DFT results

## KCaGd2Y3O5Cl6 (Cm, No. 8)
DFT (r2SCAN) results
density ρ: 3.80 g/cc
cohesive energy (E_coh): 5.60 eV/atom

## Zn4B6O13 (I-43m, No. 217)
DFT (r2SCAN) results
density ρ: 4.26 g/cc
formation energy with respect to competing phases: -32 meV/atom
cohesive energy (E_coh): 5.74 eV/atom

## NiPd6Tl (P4/mmm)
DFT (r2SCAN) results
density ρ: 12.18 g/cc
formation energy with respect to competing phases: 56 meV/atom
cohesive energy (E_coh): 4.00 eV/atom
density of states at the Fermi energy: 0.91 per eV per atom

## LaCuZrN2 (P21/m)
DFT (r2SCAN) results
density ρ: 7.47 g/cc
formation energy with respect to competing phases: 59 meV/atom
cohesive energy (E_coh): 5.97 eV/atom
density of states at the Fermi energy: 0.24 per eV per atom

## In2Te5(I) (Cc, No. 9)
r²SCAN+rVV10 results
density ρ: 5.87 g/cc
formation energy with respect to competing phases: -6 meV/atom
cohesive energy (E_coh): 2.85 eV/atom

## ZnGa2TiO6 (I212121, No. 24)
DFT (r2SCAN) results
density ρ: 5.38 g/cc
formation energy with respect to competing phases: 49 meV/atom
cohesive energy (E_coh): 5.25 eV/atom

## ZrMoO5 (P-1, No. 2)
r²SCAN+rVV10 results
density ρ: 5.19 g/cc
formation energy with respect to competing phases: 41 meV/atom

## Nb4C3N (R-3m)
DFT-LDA results
density ρ: 8.19 g/cc
formation energy with respect to competing phases: 12 meV/atom
density of states at the Fermi energy: 0.30 per eV per atom

## NiHfTe4 (P2/c, No. 13)
r²SCAN+rVV10 results
density ρ: 7.50 g/cc
formation energy with respect to competing phases: 111 meV/atom
cohesive energy (E_coh): 4.10 eV/atom
density of states at the Fermi energy: 0.34 per eV per atom

## TiMnAuP (P4/nmm)
r²SCAN+rVV10 results
density ρ: 9.75 g/cc
formation energy with respect to competing phases: 139 meV/atom
cohesive energy (E_coh): 4.65 eV/atom
density of states at the Fermi energy: 0.49 per eV per atom

## Y3GeTaCl5 (P21/m, No. 11)
r²SCAN+rVV10 results
density ρ: 4.62 g/cc
formation energy with respect to competing phases: 144 meV/atom
cohesive energy (E_coh): 5.12 eV/atom
density of states at the Fermi energy: 0.11 per eV per atom

## MnFeGa2Rh4O12 (P-6m2, No. 187)
hybrid DFT (HSE06) results
density ρ: 6.78 g/cc

## ZrO2 (P21/m, No. 11), without spin polarization
DFT (r2SCAN) results
density ρ: 5.77 g/cc
cohesive energy (E_coh): 7.51 eV/atom
lab value: ZrO2 (baddeleyite, P21/c): density = 5.7 g/cm³ (specific gravity); ZrO2 (phase not stated): cohesive energy = 7.573 eV per atom (heats of formation)

## CsNa2YBi2 (P2/c, No. 13)
DFT (r2SCAN) results
density ρ: 4.86 g/cc
formation energy with respect to competing phases: 27 meV/atom
cohesive energy (E_coh): 2.64 eV/atom

## Pd5Te4 (P2)
r²SCAN+rVV10 results
density ρ: 8.86 g/cc
formation energy with respect to competing phases: 37 meV/atom
cohesive energy (E_coh): 3.93 eV/atom
density of states at the Fermi energy: 0.35 per eV per atom

## GaAl2MoTe6 (P-42m, No. 111)
r²SCAN+rVV10 results
density ρ: 5.66 g/cc
formation energy with respect to competing phases: 149 meV/atom
cohesive energy (E_coh): 3.44 eV/atom

## Zn2In2NbN5 (Cmc21, No. 36)
DFT (r2SCAN) results
density ρ: 6.15 g/cc
formation energy with respect to competing phases: 248 meV/atom
cohesive energy (E_coh): 3.98 eV/atom
density of states at the Fermi energy: 0.23 per eV per atom

## Sc2Ta3Ir5 (P21/m, No. 11)
DFT (r2SCAN) results
density ρ: 16.23 g/cc
formation energy with respect to competing phases: 61 meV/atom
cohesive energy (E_coh): 7.53 eV/atom
density of states at the Fermi energy: 0.49 per eV per atom

## Au3Ru2Mo3O15 (P3, No. 143)
DFT (r2SCAN) results
density ρ: 7.50 g/cc
cohesive energy (E_coh): 4.91 eV/atom

## ZnGa(CN2)N (P3m1, No. 156)
r²SCAN+rVV10 results
density ρ: 4.53 g/cc
formation energy with respect to competing phases: 65 meV/atom
cohesive energy (E_coh): 4.75 eV/atom

## CsRb2In6 (Imma, No. 74)
DFT (r2SCAN) results
density ρ: 5.25 g/cc
formation energy with respect to competing phases: 55 meV/atom
cohesive energy (E_coh): 2.06 eV/atom
density of states at the Fermi energy: 0.76 per eV per atom

## Cu2AsF (P4122, No. 91)
r²SCAN+rVV10 results
density ρ: 4.14 g/cc
formation energy with respect to competing phases: 446 meV/atom
cohesive energy (E_coh): 3.37 eV/atom

## TaMn3Co4 (I4/mmm, No. 139)
revTPSS results
density ρ: 10.59 g/cc
density of states at the Fermi energy: 0.74 per eV per atom

## Nb4Si (R-3), no spin
DFT (r2SCAN) results
density ρ: 7.86 g/cc
cohesive energy (E_coh): 6.43 eV/atom
density of states at the Fermi energy: 0.826 per eV per atom
lab value: Nb4Si (hexagonal): density = 8.01 g/cm³ (theoretical density)